With PET-OMat-S (machine-learned potential), we obtain for Co7Cu (Fm-3m) a bulk modulus of 186 GPa.

With HSE06+BSE, we obtain for moissanite-6H (SiC) ((10-10)-plane biaxial strain: +1%) a refractive index at 589 nm with excitons of 2.671. Experiment gives unstrained SiC (6H, P63mc) a refractive index of 2.8 (at 400 nm).